Computed values

Cu4SiGeS6 (P1); DFT-HSE06; calculated bandgap 1.63 eV
Se1 Te2 Zn3 (C2/c, no. 15); DFT-r2SCAN; calculated bandgap 0.00 eV